lanthanum yttrium oxide (LaYO3) in C2/m, monoclinic by r²SCAN+rVV10 => cell volume per atom 14.9 Å^3/atom
lead titanium tin oxide (PbTi2SnO6) in Amm2, orthorhombic, +2.4% biaxial strain in the (001) plane by LDA (remark: doubtful: it relaxed to a cell whose proportions differ from the given one's by over 8%) => cell volume per atom 12.2 Å^3/atom